| compound | functional | remark | result |
|---|---|---|---|
| InGaAs (62.5% In)/In<sub>0.625</sub>Ga<sub>0.375</sub>As<sub>0.0625</sub>P<sub>0.9375</sub> heterojunction, (001) orientation, at the in-plane lattice constant of In<sub>0.625</sub>Al<sub>0.375</sub>As | HSE06 + spin-orbit coupling | - | conduction band offset (In<sub>0.625</sub>Ga<sub>0.375</sub>As<sub>0.0625</sub>P<sub>0.9375</sub> relative to In<sub>0.625</sub>Ga<sub>0.375</sub>As) 0.441 eV; valence band offset (In<sub>0.625</sub>Ga<sub>0.375</sub>As relative to In<sub>0.625</sub>Ga<sub>0.375</sub>As<sub>0.0625</sub>P<sub>0.9375</sub>) 0.230 eV; calculated band gap E<sub>g</sub> of In<sub>0.625</sub>Ga<sub>0.375</sub>As 0.514 eV; calculated band gap E<sub>g</sub> of In<sub>0.625</sub>Ga<sub>0.375</sub>As<sub>0.0625</sub>P<sub>0.9375</sub> 1.19 eV |
| MgZnO (18.75% Mg)/MgZnO (37.5% Mg) heterojunction, (0001) orientation, at the in-plane lattice constant of GaN | HSE06 + spin-orbit coupling | - | conduction band offset (Mg<sub>0.375</sub>Zn<sub>0.625</sub>O relative to Mg<sub>0.1875</sub>Zn<sub>0.8125</sub>O) 0.286 eV; calculated band gap E<sub>g</sub> of Mg<sub>0.1875</sub>Zn<sub>0.8125</sub>O 2.84 eV; calculated band gap E<sub>g</sub> of Mg<sub>0.375</sub>Zn<sub>0.625</sub>O 3.33 eV |
| InP/InAlAs (50% In) heterojunction, (110) orientation, at the in-plane lattice constant of InP | HSE06 + spin-orbit coupling | - | conduction band offset (In<sub>0.5</sub>Al<sub>0.5</sub>As relative to InP) 0.220 eV; valence band offset (InP relative to In<sub>0.5</sub>Al<sub>0.5</sub>As) -0.185 eV; calculated band gap E<sub>g</sub> of InP 1.38 eV; calculated band gap E<sub>g</sub> of In<sub>0.5</sub>Al<sub>0.5</sub>As 1.42 eV |
| In<sub>0.9375</sub>Al<sub>0.0625</sub>As<sub>0.3125</sub>P<sub>0.6875</sub>/InP heterojunction, (001) orientation, at the in-plane lattice constant of InP | HSE06 + spin-orbit coupling | - | conduction band offset (InP relative to In<sub>0.9375</sub>Al<sub>0.0625</sub>As<sub>0.3125</sub>P<sub>0.6875</sub>) 0.0651 eV; valence band offset (In<sub>0.9375</sub>Al<sub>0.0625</sub>As<sub>0.3125</sub>P<sub>0.6875</sub> relative to InP) 0.170 eV; calculated band gap E<sub>g</sub> of In<sub>0.9375</sub>Al<sub>0.0625</sub>As<sub>0.3125</sub>P<sub>0.6875</sub> 1.15 eV; calculated band gap E<sub>g</sub> of InP 1.38 eV |
| InGaP (37.5% In)/AlAs heterojunction, (001) orientation, at the in-plane lattice constant of In<sub>0.0625</sub>Ga<sub>0.9375</sub>P | HSE06 + spin-orbit coupling | - | conduction band offset (AlAs relative to In<sub>0.375</sub>Ga<sub>0.625</sub>P) -0.375 eV; valence band offset (In<sub>0.375</sub>Ga<sub>0.625</sub>P relative to AlAs) 0.0468 eV; calculated band gap E<sub>g</sub> of In<sub>0.375</sub>Ga<sub>0.625</sub>P 1.99 eV; calculated band gap E<sub>g</sub> of AlAs 1.67 eV |
| In0.375Ga0.625As/In0.5Al0.125Ga0.375As0.8125Sb0.1875 on InP(001) | HSE06 + spin-orbit coupling | - | conduction band offset (In<sub>0.5</sub>Al<sub>0.125</sub>Ga<sub>0.375</sub>As<sub>0.8125</sub>Sb<sub>0.1875</sub> relative to In<sub>0.375</sub>Ga<sub>0.625</sub>As) 0.165 eV; valence band offset (In<sub>0.375</sub>Ga<sub>0.625</sub>As relative to In<sub>0.5</sub>Al<sub>0.125</sub>Ga<sub>0.375</sub>As<sub>0.8125</sub>Sb<sub>0.1875</sub>) -0.115 eV; calculated band gap E<sub>g</sub> of In<sub>0.375</sub>Ga<sub>0.625</sub>As 0.602 eV; calculated band gap E<sub>g</sub> of In<sub>0.5</sub>Al<sub>0.125</sub>Ga<sub>0.375</sub>As<sub>0.8125</sub>Sb<sub>0.1875</sub> 0.651 eV |
| InAlP (6.25% In)/GaAsP (31.25% P) heterojunction, (001) orientation, at the in-plane lattice constant of Al<sub>0.5625</sub>Ga<sub>0.4375</sub>P | HSE06 + spin-orbit coupling | - | conduction band offset (GaAs<sub>0.6875</sub>P<sub>0.3125</sub> relative to In<sub>0.0625</sub>Al<sub>0.9375</sub>P) 0.563 eV; valence band offset (In<sub>0.0625</sub>Al<sub>0.9375</sub>P relative to GaAs<sub>0.6875</sub>P<sub>0.3125</sub>) -1.03 eV; calculated band gap E<sub>g</sub> of In<sub>0.0625</sub>Al<sub>0.9375</sub>P 2.18 eV; calculated band gap E<sub>g</sub> of GaAs<sub>0.6875</sub>P<sub>0.3125</sub> 1.71 eV |
| SiGe (87.5% Ge)/GeSn (6.25% Sn) heterojunction, (110) orientation, at the in-plane lattice constant of Si<sub>0.5</sub>Ge<sub>0.5</sub> | HSE06 + spin-orbit coupling | - | conduction band offset (Ge<sub>0.9375</sub>Sn<sub>0.0625</sub> relative to Si<sub>0.125</sub>Ge<sub>0.875</sub>) -0.205 eV; valence band offset (Si<sub>0.125</sub>Ge<sub>0.875</sub> relative to Ge<sub>0.9375</sub>Sn<sub>0.0625</sub>) -0.268 eV; calculated band gap E<sub>g</sub> of Si<sub>0.125</sub>Ge<sub>0.875</sub> 0.736 eV; calculated band gap E<sub>g</sub> of Ge<sub>0.9375</sub>Sn<sub>0.0625</sub> 0.263 eV |
| Hg0.5625Zn0.3125Mg0.125Se/Cd0.625Mg0.375S on InP(001) | HSE06 + spin-orbit coupling | - | conduction band offset (Cd<sub>0.625</sub>Mg<sub>0.375</sub>S relative to Hg<sub>0.5625</sub>Zn<sub>0.3125</sub>Mg<sub>0.125</sub>Se) 0.973 eV; valence band offset (Hg<sub>0.5625</sub>Zn<sub>0.3125</sub>Mg<sub>0.125</sub>Se relative to Cd<sub>0.625</sub>Mg<sub>0.375</sub>S) 0.988 eV; calculated band gap E<sub>g</sub> of Hg<sub>0.5625</sub>Zn<sub>0.3125</sub>Mg<sub>0.125</sub>Se 0.799 eV; calculated band gap E<sub>g</sub> of Cd<sub>0.625</sub>Mg<sub>0.375</sub>S 2.76 eV |
| In<sub>0.1875</sub>Al<sub>0.8125</sub>As<sub>0.1875</sub>Sb<sub>0.8125</sub>/In<sub>0.3125</sub>Al<sub>0.6875</sub>As<sub>0.25</sub>Sb<sub>0.75</sub> heterojunction, (001) orientation, at the in-plane lattice constant of GaSb | HSE06 + spin-orbit coupling | - | conduction band offset (In<sub>0.3125</sub>Al<sub>0.6875</sub>As<sub>0.25</sub>Sb<sub>0.75</sub> relative to In<sub>0.1875</sub>Al<sub>0.8125</sub>As<sub>0.1875</sub>Sb<sub>0.8125</sub>) -0.114 eV; valence band offset (In<sub>0.1875</sub>Al<sub>0.8125</sub>As<sub>0.1875</sub>Sb<sub>0.8125</sub> relative to In<sub>0.3125</sub>Al<sub>0.6875</sub>As<sub>0.25</sub>Sb<sub>0.75</sub>) -0.0510 eV; calculated band gap E<sub>g</sub> of In<sub>0.1875</sub>Al<sub>0.8125</sub>As<sub>0.1875</sub>Sb<sub>0.8125</sub> 1.46 eV; calculated band gap E<sub>g</sub> of In<sub>0.3125</sub>Al<sub>0.6875</sub>As<sub>0.25</sub>Sb<sub>0.75</sub> 1.29 eV |
| β-(In0.25Ga0.75)2O3/β-Al0.25In0.25Ga1.5O3 heterojunction, (−201) orientation, at the in-plane lattice constant of β-(In0.25Ga0.75)2O3 | a dielectric-dependent hybrid + spin-orbit coupling | - | conduction band offset (β-Al0.25In0.25Ga1.5O3 relative to β-(In0.25Ga0.75)2O3) 0.120 eV; calculated band gap E<sub>g</sub> of β-(In0.25Ga0.75)2O3 4.42 eV; calculated band gap E<sub>g</sub> of β-Al<sub>0.25</sub>In<sub>0.25</sub>Ga<sub>1.5</sub>O<sub>3</sub> 4.64 eV |
| ZnCdSe (31.25% Zn)/Cd<sub>0.375</sub>Mg<sub>0.625</sub>S<sub>0.1875</sub>Se<sub>0.8125</sub> heterojunction, (001) orientation, at the in-plane lattice constant of InP | HSE06 + spin-orbit coupling | - | conduction band offset (Cd<sub>0.375</sub>Mg<sub>0.625</sub>S<sub>0.1875</sub>Se<sub>0.8125</sub> relative to Zn<sub>0.3125</sub>Cd<sub>0.6875</sub>Se) 0.537 eV; valence band offset (Zn<sub>0.3125</sub>Cd<sub>0.6875</sub>Se relative to Cd<sub>0.375</sub>Mg<sub>0.625</sub>S<sub>0.1875</sub>Se<sub>0.8125</sub>) 0.581 eV; calculated band gap E<sub>g</sub> of Zn<sub>0.3125</sub>Cd<sub>0.6875</sub>Se 1.56 eV; calculated band gap E<sub>g</sub> of Cd<sub>0.375</sub>Mg<sub>0.625</sub>S<sub>0.1875</sub>Se<sub>0.8125</sub> 2.67 eV |
| Hg<sub>0.0625</sub>Zn<sub>0.3125</sub>Mg<sub>0.625</sub>S/In<sub>0.5</sub>Al<sub>0.5</sub>As<sub>0.375</sub>P<sub>0.625</sub> heterojunction, (110) orientation, at the in-plane lattice constant of GaAs | HSE06 + spin-orbit coupling | this method failed a lab check: barrier for electrons | conduction band offset (In<sub>0.5</sub>Al<sub>0.5</sub>As<sub>0.375</sub>P<sub>0.625</sub> relative to Hg<sub>0.0625</sub>Zn<sub>0.3125</sub>Mg<sub>0.625</sub>S) -0.0974 eV |
| ZnCdSe (43.75% Zn)/MgSe heterojunction, (001) orientation, at the in-plane lattice constant of InP | HSE06 + spin-orbit coupling | - | conduction band offset (MgSe relative to Zn<sub>0.4375</sub>Cd<sub>0.5625</sub>Se) 1.00 eV; valence band offset (Zn<sub>0.4375</sub>Cd<sub>0.5625</sub>Se relative to MgSe) 0.837 eV; calculated band gap E<sub>g</sub> of Zn<sub>0.4375</sub>Cd<sub>0.5625</sub>Se 1.68 eV; calculated band gap E<sub>g</sub> of MgSe 3.52 eV |
| AlGaAs (18.75% Al)/GaAs heterojunction, (110) orientation, at the in-plane lattice constant of GaAs | HSE06 + spin-orbit coupling | - | conduction band offset (GaAs relative to Al<sub>0.1875</sub>Ga<sub>0.8125</sub>As) -0.125 eV; valence band offset (Al<sub>0.1875</sub>Ga<sub>0.8125</sub>As relative to GaAs) -0.105 eV; calculated band gap E<sub>g</sub> of Al<sub>0.1875</sub>Ga<sub>0.8125</sub>As 1.53 eV; calculated band gap E<sub>g</sub> of GaAs 1.30 eV |
| AlAs/In<sub>0.25</sub>Al<sub>0.25</sub>Ga<sub>0.5</sub>As heterojunction, (001) orientation, at the in-plane lattice constant of GaAs | HSE06 + spin-orbit coupling | - | conduction band offset (In<sub>0.25</sub>Al<sub>0.25</sub>Ga<sub>0.5</sub>As relative to AlAs) -0.0551 eV; valence band offset (AlAs relative to In<sub>0.25</sub>Al<sub>0.25</sub>Ga<sub>0.5</sub>As) -0.534 eV; calculated band gap E<sub>g</sub> of AlAs 1.97 eV; calculated band gap E<sub>g</sub> of In<sub>0.25</sub>Al<sub>0.25</sub>Ga<sub>0.5</sub>As 1.38 eV |